Simulation summary

DFT (r2SCAN) gives the (101) surface of Ni2Ge (Pnma) (no spin) a surface energy of 1.54 J m⁻².
DFT (r2SCAN) predicts that a (11-20)-oriented surface of W4C3O2 (R-3m, #166) has a surface energy of 3.58 J m⁻².
DFT (r2SCAN) predicts that a (131)-oriented surface of MnCo3B2 (Fmm2, #42) has a surface energy of 2.59 J m⁻².
r²SCAN+U+rVV10 gives a (001)-oriented surface of CuMg2O3 (P4/nmm, #129) a surface energy of 0.58 J m⁻².
DFT (PBEsol) predicts that a (11-25)-oriented surface of ZnRe3N6 (P6_3/mcm, #193) has a surface energy of 1.40 J m⁻².
r²SCAN+rVV10 gives a (120)-oriented surface of Ag4PbMg2SnS8 (P-4, #81) a surface energy of 0.68 J m⁻².
DFT (r2SCAN) gives the (331) surface of VReFeSi (F-43m) (no spin) a surface energy of 3.20 J m⁻².
DFT (r2SCAN) predicts that a (001)-oriented surface of Sr7ZnIr16O48 (Cm, #8) (remark: may be polar) has a surface energy of 0.75 J m⁻².
DFT (r2SCAN) gives a (011)-oriented surface of LuAgI4 (P2/c, #13) a surface energy of 0.08 J m⁻².
DFT (r2SCAN) predicts that the (001) surface of CuPd2Te2 (C2) has a surface energy of 0.50 J m⁻².
DFT (r2SCAN) gives a (02-21)-oriented surface of GdSi62P (R3m, #160) (remark: may be polar) a surface energy of 1.38 J m⁻².
DFT (r2SCAN) predicts that a (11-20)-oriented surface of rhombohedral LaNiO3 has a surface energy of 1.29 J m⁻².
DFT (r2SCAN) predicts that a (001)-oriented surface of Re2O7 (P2_12_12_1, #19) has a surface energy of 0.07 J m⁻².
DFT (r2SCAN) gives a (001)-oriented surface of Zn2Ti3O8 (P-1, #2) a surface energy of 0.93 J m⁻².
DFT (r2SCAN) predicts that the (211) surface of FeCoB (P4/mbm) has a surface energy of 2.57 J m⁻².
r²SCAN+rVV10 predicts that a (213)-oriented surface of Cs8PdI6 (I4/mmm, #139) has a surface energy of 0.20 J m⁻².